Simulation summary

With r2SCAN+U, we obtain for FeSc2TiO6 (P1) a 24 component of the elastic stiffness tensor in Voigt notation of 1.2 GPa, a 25 component of the elastic stiffness tensor in Voigt notation of 2.4 GPa, a 26 component of the elastic stiffness tensor in Voigt notation of -5.2 GPa, a 34 component of the elastic stiffness tensor in Voigt notation of -2.5 GPa, a 35 component of the elastic stiffness tensor in Voigt notation of 6.9 GPa and a 36 component of the elastic stiffness tensor in Voigt notation of -2.0 GPa. Calculations on CaRhAl (Pnma) with r2SCAN meta-GGA yield a 44 component of the elastic stiffness tensor in Voigt notation of 47.5 GPa, a 55 component of the elastic stiffness tensor in Voigt notation of 31.7 GPa and a 66 component of the elastic stiffness tensor in Voigt notation of 29.2 GPa. Calculations on barium zinc germanide (BaZnGe) (P-6m2) with r2SCAN meta-GGA yield a 11 component of the elastic stiffness tensor in Voigt notation of 100 GPa, a 12 component of the elastic stiffness tensor in Voigt notation of 28.3 GPa, a 13 component of the elastic stiffness tensor in Voigt notation of 16.8 GPa, a 33 component of the elastic stiffness tensor in Voigt notation of 84.1 GPa and a 44 component of the elastic stiffness tensor in Voigt notation of 26.0 GPa. With r2SCAN+rVV10, we obtain for MnC12N4H8Se2Cl2 (P-1) a 44 component of the elastic stiffness tensor in Voigt notation of 12.6 GPa, a 55 component of the elastic stiffness tensor in Voigt notation of 4.4 GPa, a 66 component of the elastic stiffness tensor in Voigt notation of 6.8 GPa, a 14 component of the elastic stiffness tensor in Voigt notation of -0.6 GPa, a 15 component of the elastic stiffness tensor in Voigt notation of 0.3 GPa and a 16 component of the elastic stiffness tensor in Voigt notation of 0.5 GPa. Calculations on calcium vanadium oxide (Ca5VO6) (C2/m) with r2SCAN+U yield a 11 component of the elastic stiffness tensor in Voigt notation of 236 GPa, a 12 component of the elastic stiffness tensor in Voigt notation of 65.8 GPa, a 13 component of the elastic stiffness tensor in Voigt notation of 73.2 GPa, a 22 component of the elastic stiffness tensor in Voigt notation of 234 GPa, a 23 component of the elastic stiffness tensor in Voigt notation of 72.7 GPa and a 33 component of the elastic stiffness tensor in Voigt notation of 228 GPa. Calculations on mercury vanadium oxide (HgV4O10) (C2/m) with r2SCAN+U yield a 46 component of the elastic stiffness tensor in Voigt notation of -5.3 GPa. With r2SCAN meta-GGA, we obtain for SrCa3Ag8 intermetallic (R3m) a 11 component of the elastic stiffness tensor in Voigt notation of 82.2 GPa, a 12 component of the elastic stiffness tensor in Voigt notation of 47.1 GPa, a 13 component of the elastic stiffness tensor in Voigt notation of 44.6 GPa, a 33 component of the elastic stiffness tensor in Voigt notation of 80.0 GPa, a 44 component of the elastic stiffness tensor in Voigt notation of 13.2 GPa and a 14 component of the elastic stiffness tensor in Voigt notation of -3.2 GPa. Calculations on Sc2Mn2Si2C (C2/m) with r2SCAN meta-GGA yield a 44 component of the elastic stiffness tensor in Voigt notation of 122 GPa, a 55 component of the elastic stiffness tensor in Voigt notation of 84.7 GPa, a 66 component of the elastic stiffness tensor in Voigt notation of 88.8 GPa, a 15 component of the elastic stiffness tensor in Voigt notation of 24.4 GPa, a 25 component of the elastic stiffness tensor in Voigt notation of -0.2 GPa and a 35 component of the elastic stiffness tensor in Voigt notation of 2.5 GPa. With r2SCAN meta-GGA, we obtain for Yb2(C2O4)(HPO3)2·4H2O (P-1) a 44 component of the elastic stiffness tensor in Voigt notation of 21.7 GPa, a 55 component of the elastic stiffness tensor in Voigt notation of 19.0 GPa, a 66 component of the elastic stiffness tensor in Voigt notation of 31.3 GPa, a 14 component of the elastic stiffness tensor in Voigt notation of -0.8 GPa, a 15 component of the elastic stiffness tensor in Voigt notation of 6.8 GPa and a 16 component of the elastic stiffness tensor in Voigt notation of -7.4 GPa. Calculations on zirconium zinc oxide (Zr3ZnO) (Cmcm) with r2SCAN meta-GGA yield a 11 component of the elastic stiffness tensor in Voigt notation of 250 GPa, a 12 component of the elastic stiffness tensor in Voigt notation of 112 GPa, a 13 component of the elastic stiffness tensor in Voigt notation of 90.1 GPa, a 22 component of the elastic stiffness tensor in Voigt notation of 220 GPa, a 23 component of the elastic stiffness tensor in Voigt notation of 87.1 GPa and a 33 component of the elastic stiffness tensor in Voigt notation of 244 GPa. Calculations on Ta2Pd9Ga intermetallic (P4/mmm) with r2SCAN meta-GGA yield a 11 component of the elastic stiffness tensor in Voigt notation of 285 GPa, a 12 component of the elastic stiffness tensor in Voigt notation of 170 GPa, a 13 component of the elastic stiffness tensor in Voigt notation of 163 GPa, a 33 component of the elastic stiffness tensor in Voigt notation of 274 GPa, a 44 component of the elastic stiffness tensor in Voigt notation of 93.8 GPa and a 66 component of the elastic stiffness tensor in Voigt notation of 105 GPa. Calculations on CrNiIr (P21/m) with r2SCAN meta-GGA yield a 46 component of the elastic stiffness tensor in Voigt notation of -4.6 GPa. With r2SCAN meta-GGA, we obtain for BaIn3Sn intermetallic (Imm2) a 11 component of the elastic stiffness tensor in Voigt notation of 46.7 GPa, a 12 component of the elastic stiffness tensor in Voigt notation of 45.0 GPa, a 13 component of the elastic stiffness tensor in Voigt notation of 30.1 GPa, a 22 component of the elastic stiffness tensor in Voigt notation of 48.7 GPa, a 23 component of the elastic stiffness tensor in Voigt notation of 24.3 GPa and a 33 component of the elastic stiffness tensor in Voigt notation of 65.5 GPa. With r2SCAN meta-GGA, we obtain for Pd5Ag4 intermetallic (I4/mmm) a 11 component of the elastic stiffness tensor in Voigt notation of 218 GPa, a 12 component of the elastic stiffness tensor in Voigt notation of 86.2 GPa, a 13 component of the elastic stiffness tensor in Voigt notation of 128 GPa, a 33 component of the elastic stiffness tensor in Voigt notation of 178 GPa, a 44 component of the elastic stiffness tensor in Voigt notation of 71.4 GPa and a 66 component of the elastic stiffness tensor in Voigt notation of 26.1 GPa. Calculations on C4H12CaO10 (P-1) with r2SCAN+rVV10 yield a 44 component of the elastic stiffness tensor in Voigt notation of 12.2 GPa, a 55 component of the elastic stiffness tensor in Voigt notation of 20.6 GPa, a 66 component of the elastic stiffness tensor in Voigt notation of 6.5 GPa, a 14 component of the elastic stiffness tensor in Voigt notation of -0.5 GPa, a 15 component of the elastic stiffness tensor in Voigt notation of 13.6 GPa and a 16 component of the elastic stiffness tensor in Voigt notation of -2.1 GPa. With r2SCAN meta-GGA, we obtain for potassium copper arsenide (K3Cu3As2) (R-3m) a 11 component of the elastic stiffness tensor in Voigt notation of 45.5 GPa, a 12 component of the elastic stiffness tensor in Voigt notation of 13.3 GPa, a 13 component of the elastic stiffness tensor in Voigt notation of 19.7 GPa, a 33 component of the elastic stiffness tensor in Voigt notation of 53.2 GPa, a 44 component of the elastic stiffness tensor in Voigt notation of 16.6 GPa and a 14 component of the elastic stiffness tensor in Voigt notation of -10.7 GPa. With r2SCAN meta-GGA, we obtain for Sc3Cu8Zn intermetallic (R3m) a 11 component of the elastic stiffness tensor in Voigt notation of 192 GPa, a 12 component of the elastic stiffness tensor in Voigt notation of 91.2 GPa, a 13 component of the elastic stiffness tensor in Voigt notation of 82.3 GPa, a 33 component of the elastic stiffness tensor in Voigt notation of 194 GPa, a 44 component of the elastic stiffness tensor in Voigt notation of 45.2 GPa and a 14 component of the elastic stiffness tensor in Voigt notation of -7.4 GPa. With r2SCAN+U, we obtain for yttrium manganese chromium oxide (YMnCrO6) (P-31c) a 11 component of the elastic stiffness tensor in Voigt notation of 310 GPa, a 12 component of the elastic stiffness tensor in Voigt notation of 155 GPa, a 13 component of the elastic stiffness tensor in Voigt notation of 113 GPa, a 33 component of the elastic stiffness tensor in Voigt notation of 215 GPa, a 44 component of the elastic stiffness tensor in Voigt notation of 71.5 GPa and a 15 component of the elastic stiffness tensor in Voigt notation of 38.6 GPa. With r2SCAN meta-GGA, we obtain for zinc zirconium fluoride (Zn2ZrF8) (C2/m) a 11 component of the elastic stiffness tensor in Voigt notation of 135 GPa, a 12 component of the elastic stiffness tensor in Voigt notation of 42.2 GPa, a 13 component of the elastic stiffness tensor in Voigt notation of 57.5 GPa, a 22 component of the elastic stiffness tensor in Voigt notation of 179 GPa, a 23 component of the elastic stiffness tensor in Voigt notation of 47.4 GPa and a 33 component of the elastic stiffness tensor in Voigt notation of 99.6 GPa. Calculations on scandium iridium silicide (ScIr2Si) (Cmcm) with r2SCAN meta-GGA yield a 44 component of the elastic stiffness tensor in Voigt notation of 69.7 GPa, a 55 component of the elastic stiffness tensor in Voigt notation of 113 GPa and a 66 component of the elastic stiffness tensor in Voigt notation of 111 GPa. With r2SCAN meta-GGA, we obtain for Hf3Au2Al4 intermetallic (C2/m) a 11 component of the elastic stiffness tensor in Voigt notation of 250 GPa, a 12 component of the elastic stiffness tensor in Voigt notation of 95.9 GPa, a 13 component of the elastic stiffness tensor in Voigt notation of 72.7 GPa, a 22 component of the elastic stiffness tensor in Voigt notation of 251 GPa, a 23 component of the elastic stiffness tensor in Voigt notation of 91.9 GPa and a 33 component of the elastic stiffness tensor in Voigt notation of 235 GPa. With r2SCAN meta-GGA, we obtain for FeIr2 intermetallic (Cm) a 44 component of the elastic stiffness tensor in Voigt notation of 154 GPa, a 55 component of the elastic stiffness tensor in Voigt notation of 150 GPa, a 66 component of the elastic stiffness tensor in Voigt notation of 123 GPa, a 15 component of the elastic stiffness tensor in Voigt notation of -32.4 GPa, a 25 component of the elastic stiffness tensor in Voigt notation of 9.3 GPa and a 35 component of the elastic stiffness tensor in Voigt notation of 32.7 GPa. With r2SCAN meta-GGA, we obtain for Sr2BiZnO5 (Cmc21) a 11 component of the elastic stiffness tensor in Voigt notation of 222 GPa, a 12 component of the elastic stiffness tensor in Voigt notation of 65.5 GPa, a 13 component of the elastic stiffness tensor in Voigt notation of 60.3 GPa, a 22 component of the elastic stiffness tensor in Voigt notation of 190 GPa, a 23 component of the elastic stiffness tensor in Voigt notation of 78.4 GPa and a 33 component of the elastic stiffness tensor in Voigt notation of 117 GPa. Calculations on WMnNi6 intermetallic (P4/mmm) with r2SCAN meta-GGA yield a 11 component of the elastic stiffness tensor in Voigt notation of 320 GPa, a 12 component of the elastic stiffness tensor in Voigt notation of 168 GPa, a 13 component of the elastic stiffness tensor in Voigt notation of 174 GPa, a 33 component of the elastic stiffness tensor in Voigt notation of 306 GPa, a 44 component of the elastic stiffness tensor in Voigt notation of 143 GPa and a 66 component of the elastic stiffness tensor in Voigt notation of 140 GPa.